Calculated properties

crystal  space group  system  theory  remark  result  measured
tetragonal Sb2Ba2CuO6  I4/mmm  -  vdW-DF-C09  -  electronic density of states near the Fermi level (within about 0.4 eV) 0.161 states/eV per atom  -
monoclinic CSi9  Cm  -  r²SCAN  -  a 12.23 angstrom; length of lattice vector b 3.686 angstrom; lattice parameter c 9.070 angstrom; ρ 2.471 g/cm³; mean distance to the closest neighbouring atom 2.178 angstrom; interaxial angle β in the conventional cell 119.5 degrees  -
YScIn2N4  Cm  +4.5% shear strain between [001] and [010]  r²SCAN  -  mean distance to the closest neighbouring atom 2.276 angstrom; minimum first-shell distance around In 2.274 angstrom; longest In bond length in the first coordination shell 2.426 angstrom  -
ZrMoN2  P-6m2  +1% biaxial strain in the (0001) plane  SevenNet-l3i5 (machine-learned potential)  -  total energy per atom referenced to zero strain 3.340 meV atom⁻¹; average in-plane stress (tensile positive) 4.574 GPa  -
tetragonal Na2NiCoAs2  P-4m2  biaxially strained by -2.25% in the (110) plane, cell otherwise fixed  PBE  -  magnetic moment 0.27 μ_B/atom  -
tetragonal CaCuS2  P4/mmm  -  MACE-MPA-0 (machine-learned potential)  -  E_form -1.03 eV/atom  -
half-Heusler TaFeSb  F-43m  -  MACE-MPA-0 (machine-learned potential)  -  compression modulus 226 GPa  -
GaAlN2  P3m1  -1.5% uniaxial strain along [11-20]  LAK  -  calculated band gap Eg 3.93 eV  -
trigonal MgBe2P2  P-3m1  -  PBEsol+D3  -  volume 13.8 A^3/atom  -
tetragonal NaBiHf2O6  I-42m  -  PET-OMat-S (machine-learned potential)  -  volume 13.4 A^3/atom  -
Fe3CoB4  Pm  +2% uniaxial strain along [001], other dimensions held  PBE  -  mean distance to the closest neighbouring atom 1.965 angstrom; minimum first-shell distance around B 1.797 angstrom; longest B bond length in the first coordination shell 1.805 angstrom  -
orthorhombic CoNiCu2  Imm2  -  revTPSS  -  magnetic moment 0.53 μ_B/atom  -
GaAl3PSbAs2  Amm2  +3.6% biaxial strain in the (001) plane  PBE  -  total energy per atom referenced to zero strain 18.57 meV atom⁻¹; average in-plane stress (tensile positive) 3.266 GPa  -
Sc3Y2N5  I4/mmm  -  PBE  -  compression modulus 174 GPa  -
trigonal VNb2CN2  P3m1  -  AM05  doubtful: it includes the strain energy of another functional's geometry  E_form -1.02 eV/atom  -
orthorhombic KAgH2O2  Pma2  -  HSE06@PBE  -  calculated band gap Eg 2.75 eV  -
stannite Ag2ZnSnS4  -  -  PBEsol  -  compression modulus 66 GPa  -
wurtzite AlN  P63mc  (0001) in-plane biaxial strain of -2%  PBEsol  -  calculated direct band gap 4.454 eV  unstrained AlN (wurtzite, P63mc): band gap = 6.2 eV (300 K, direct)
orthorhombic Mg10AlAs  Amm2  +2.4% [010] uniaxial strain  PBEsol  -  a 10.06 angstrom; length of lattice vector b 3.261 angstrom; lattice parameter c 15.66 angstrom; ρ 2.230 g/cm³; mean distance to the closest neighbouring atom 3.014 angstrom; minimum first-shell distance around Mg 2.903 angstrom  -
cubic LaGdB12  Fm-3m  -1% [110] uniaxial strain  PBEsol  -  electronic density of states near the Fermi level (within about 0.4 eV) 0.356 states/eV per atom; spin polarization ratio near the Fermi energy -68.07 %; largest single-site spin moment (m_max) 6.620 μ_B; total energy per atom referenced to zero strain 0.725 meV atom⁻¹; tension-positive uniaxial stress -2.269 GPa  -
hexagonal CoAuAl6  P-6m2  -  EAM (force field)  -  volume 17.8 A^3/atom  -
trigonal ZnS  P3m1  (0001) in-plane biaxial strain of -1.2%  PBE  -  a 3.804 angstrom; lattice parameter c 50.69 angstrom; ρ 4.076 g/cm³; mean distance to the closest neighbouring atom 2.342 angstrom; minimum first-shell distance around S 2.342 angstrom; longest S bond length in the first coordination shell 2.358 angstrom  unstrained ZnS (wurtzite, P63mc): density = 4 g/cm³
tetragonal MgScTe2I  I-4m2  -  LAK  -  volume 36.7 A^3/atom  -
As2Te3  -  sheet, +0.75% uniaxial strain along a shortest lattice vector  PBEsol  -  EA 4.19 eV  -
Ti3Ta2Al11  P4mm  +2.4% uniaxial strain along [100]  EAM (force field)  -  volume 17.0 A^3/atom  -
orthorhombic AlTaO4  Cmmm  -  MACE-MPA-0 (machine-learned potential)  -  E_form -3.06 eV/atom  -
orthorhombic YScAlN3  Imm2  (001) in-plane biaxial strain of +3.6%  PBEsol  -  volume 12.1 A^3/atom  -
rhombohedral Ba2NdSbO6  R-3  -3.6% [0001] uniaxial strain, lateral dimensions fixed  CHGNet 0.3.0 (machine-learned potential)  -  total energy per atom referenced to zero strain 11.88 meV atom⁻¹; tension-positive uniaxial stress -6.442 GPa  -
Pt2S3Se  -  2D form  HSEsol  -  calculated band gap Eg 2.35 eV  -
HfZrS4  -  2D form, ε_biax = -1% in plane  PBEsol  -  harmonic mean of the directional hole effective masses 0.235 m_0; total energy per atom referenced to zero strain 2.635 meV atom⁻¹; mean normal membrane stress (tension positive) -1.007 N/m  -
rhombohedral TiHfCN  R-3m  +1% [11-20] uniaxial strain  PBEsol  -  electronic density of states near the Fermi level (within about 0.2 eV) 0.317 states/eV per atom; total energy per atom referenced to zero strain 1.497 meV atom⁻¹; tension-positive uniaxial stress 4.447 GPa  -
orthorhombic Ga4P3Sb  Amm2  -  PBEsol  doubtful: the gap is so narrow that the bands may be crossed or inverted  calculated band gap Eg 0.04 eV  -